Computed values

1. Y8Ge3Te4S (space group R-3m): r2SCAN+rVV10 real part of the relative permittivity at 633 nm 6.6, ε2 at 633 nm 11
2. YMo3B7 (space group Pnma): r²SCAN real part of the relative permittivity at 633 nm 5.6, ε2 at 633 nm 22
3. Nb4AuC2S (space group P-6m2): r²SCAN real part of the relative permittivity at 633 nm -4.3, ε2 at 633 nm 18
4. Tb5Ge3C (space group P63/mcm): r²SCAN real part of the relative permittivity at 633 nm 7.1, ε2 at 633 nm 13